Computed values

* TeS in P212121: r²SCAN+rVV10 elastic constant C44 7.6 GPa, elastic constant C55 7.3 GPa, elastic constant C66 3.2 GPa
* BaTiS3 in P21/m: r²SCAN+rVV10 elastic constant C44 22.9 GPa, elastic constant C55 11.1 GPa, elastic constant C66 19.2 GPa, elastic constant C15 2.6 GPa, elastic constant C25 5.3 GPa, elastic constant C35 19.4 GPa
* In3TaO7 in P-1, #2: DFT-r2SCAN elastic constant C44 55.8 GPa, elastic constant C55 77.4 GPa, elastic constant C66 66.7 GPa, elastic constant C14 6.5 GPa, elastic constant C15 15.5 GPa, elastic constant C16 20.2 GPa
* Ba2LaMoO6 in C2/m, #12: r²SCAN+U elastic constant C46 -3.7 GPa
* Sn2BiSb2 in R-3m, #166: r²SCAN+rVV10 elastic constant C11 90.5 GPa, elastic constant C12 32.6 GPa, elastic constant C13 45.8 GPa, elastic constant C33 76.3 GPa, elastic constant C44 43.2 GPa, elastic constant C14 -22.6 GPa
* BaCa4Se5 in C2/m, #12: r²SCAN+rVV10 elastic constant C44 29.2 GPa, elastic constant C55 35.6 GPa, elastic constant C66 43.0 GPa, elastic constant C15 -4.7 GPa, elastic constant C25 -8.6 GPa, elastic constant C35 11.6 GPa
* C25H25BrO5 in P1, #1: r²SCAN+rVV10 elastic constant C44 3.2 GPa, elastic constant C55 6.1 GPa, elastic constant C66 2.9 GPa, elastic constant C14 1.7 GPa, elastic constant C15 2.6 GPa, elastic constant C16 1.4 GPa
* MgCr3(SO4)6 in R3: r²SCAN+U elastic constant C15 1.5 GPa
* La6Se5 in C2/m, #12: r²SCAN+rVV10 elastic constant C46 18.5 GPa
* La2RuGa2Ge4 in I4/mmm, #139: DFT-r2SCAN elastic constant C11 155 GPa, elastic constant C12 56.5 GPa, elastic constant C13 64.7 GPa, elastic constant C33 169 GPa, elastic constant C44 46.8 GPa, elastic constant C66 35.4 GPa
* Zr4GaSi in I422, #97: DFT-r2SCAN elastic constant C11 197 GPa, elastic constant C12 72.6 GPa, elastic constant C13 82.6 GPa, elastic constant C33 219 GPa, elastic constant C44 99.7 GPa, elastic constant C66 74.4 GPa
* SmCu4Ag in F-43m, #216: DFT-r2SCAN elastic constant C11 174 GPa, elastic constant C12 86.9 GPa, elastic constant C44 36.7 GPa